Relaxed structures from a DFT study of gaseous IrCp(vtms); name: (cyclopentadienyl)(vinyltrimethylsilane)iridium

They can include metastable forms and fragments. An ion may have rearranged or come apart. Learned potentials proposed many of the starting structures.

The neutral form of IrCp(vtms) (10 C, 17 H, 1 Ir and 1 Si atoms, singlet), relaxed in ωB97X-D3(BJ):
29
pbc="F F F"
Ir 0.913 -0.294 0.498
C 0.559 -2.179 1.691
C 0.273 -1.044 2.485
C 1.475 -0.231 2.529
C 2.532 -0.959 1.852
C 1.954 -2.126 1.301
H -0.142 -2.97 1.428
H -0.682 -0.804 2.951
H 1.6 0.69 3.098
H 3.571 -0.645 1.761
H 2.47 -2.875 0.7
C 1.39 1.592 -0.261
C -0.019 1.551 0.096
Si -1.154 0.728 -1.075
C -1.741 1.731 -2.553
C -0.015 -0.647 -1.723
C -2.667 0.01 -0.239
H 2.069 2.192 0.357
H 1.678 1.605 -1.322
H -0.363 2.096 0.982
H -0.891 2.204 -3.069
H -2.428 2.532 -2.234
H -2.275 1.099 -3.282
H 0.983 -0.96 -1.21
H -0.561 -1.584 -1.894
H 0.44 -0.313 -2.669
H -3.296 -0.534 -0.963
H -3.284 0.815 0.193
H -2.387 -0.68 0.57

The cation of IrCp(vtms) (10 C, 17 H, 1 Ir and 1 Si atoms, charge +1, doublet), relaxed in ωB97X-D3(BJ):
29
pbc="F F F"
Ir 0.912 -0.336 0.437
C 0.508 -2.144 1.694
C 0.256 -0.95 2.432
C 1.483 -0.192 2.473
C 2.502 -0.954 1.797
C 1.885 -2.143 1.299
H -0.221 -2.919 1.459
H -0.693 -0.654 2.877
H 1.631 0.759 2.985
H 3.547 -0.668 1.678
H 2.379 -2.92 0.713
C 1.326 1.693 -0.221
C -0.033 1.575 0.133
Si -1.177 0.687 -1.048
C -1.678 1.708 -2.516
C 0.042 -0.66 -1.729
C -2.641 -0.065 -0.191
H 2.016 2.27 0.403
H 1.648 1.587 -1.265
H -0.382 2.041 1.06
H -0.81 2.195 -2.987
H -2.385 2.494 -2.207
H -2.179 1.082 -3.273
H 1.038 -1.061 -1.322
H -0.509 -1.577 -1.977
H 0.422 -0.197 -2.654
H -3.249 -0.642 -0.905
H -3.287 0.727 0.221
H -2.352 -0.735 0.632

The anion of IrCp(vtms) (10 C, 17 H, 1 Ir and 1 Si atoms, charge -1, doublet), relaxed in ωB97X-D3(BJ):
29
pbc="F F F"
Ir -0.679 1.402 -0.212
C -0.592 2.248 1.88
C -1.352 3.144 1.057
C -2.512 2.433 0.601
C -2.477 1.106 1.142
C -1.285 0.994 1.93
H 0.339 2.485 2.396
H -1.112 4.186 0.845
H -3.296 2.839 -0.038
H -3.235 0.335 1.006
H -0.969 0.113 2.492
C 0.875 1.375 -1.582
C 0.177 0.071 -1.567
Si 0.804 -1.375 -0.646
C 1.801 -2.572 -1.745
C 1.971 -0.908 0.758
C -0.609 -2.413 0.05
H 0.771 1.994 -2.487
H 1.9 1.437 -1.182
H -0.46 -0.171 -2.434
H 1.181 -2.937 -2.582
H 2.165 -3.451 -1.183
H 2.675 -2.057 -2.178
H 2.829 -0.332 0.371
H 2.363 -1.81 1.26
H 1.452 -0.277 1.494
H -1.19 -1.819 0.772
H -0.241 -3.329 0.545
H -1.294 -2.713 -0.762

The neutral form of Ir(vtms) (5 C, 12 H, 1 Ir and 1 Si atoms, doublet), relaxed in ωB97X-D3(BJ):
19
pbc="F F F"
Ir -1.479 -2.485 -0.27
C 0.539 -2.424 -0.456
C -0.054 -1.205 -0.948
Si -0.066 0.399 0.012
C 0.322 0.093 1.817
C -1.752 1.198 -0.16
C 1.229 1.548 -0.712
H 0.944 -3.164 -1.159
H 1.046 -2.434 0.52
H -0.132 -1.093 -2.042
H 1.319 -0.36 1.943
H -0.419 -0.581 2.272
H 0.314 1.043 2.377
H -1.758 2.21 0.277
H -2.525 0.602 0.35
H -2.039 1.286 -1.221
H 2.235 1.102 -0.644
H 1.025 1.756 -1.775
H 1.249 2.512 -0.178

The cation of Ir(vtms) (5 C, 12 H, 1 Ir and 1 Si atoms, charge +1, singlet), relaxed in ωB97X-D3(BJ):
19
pbc="F F F"
Ir -0.631 -1.331 0.94
C 0.683 -2.078 -0.484
C -0.301 -1.25 -1.116
Si -0.455 0.478 -0.565
C 0.751 -0.568 2.121
C -2.046 1.331 -0.94
C 1.036 1.549 -0.41
H 0.632 -3.166 -0.615
H 1.696 -1.7 -0.294
H -1.138 -1.751 -1.628
H 1.78 -0.923 1.958
H 0.345 -1.057 3.048
H 0.741 0.524 2.253
H -2.303 2.044 -0.141
H -2.88 0.624 -1.06
H -1.943 1.907 -1.875
H 1.947 0.974 -0.195
H 1.182 2.08 -1.366
H 0.904 2.313 0.371

The anion of Ir(vtms) (5 C, 12 H, 1 Ir and 1 Si atoms, charge -1, singlet), relaxed in ωB97X-D3(BJ):
19
pbc="F F F"
Ir -1.415 -2.509 -0.063
C 0.553 -2.467 -0.473
C -0.099 -1.242 -0.954
Si -0.089 0.333 -0.016
C 0.295 0.098 1.81
C -1.738 1.23 -0.188
C 1.219 1.554 -0.671
H 0.93 -3.188 -1.22
H 1.228 -2.416 0.401
H -0.242 -1.139 -2.045
H 1.285 -0.37 1.945
H -0.456 -0.572 2.257
H 0.294 1.064 2.345
H -1.712 2.23 0.279
H -2.534 0.632 0.283
H -1.998 1.353 -1.253
H 2.229 1.119 -0.587
H 1.042 1.782 -1.736
H 1.21 2.508 -0.113
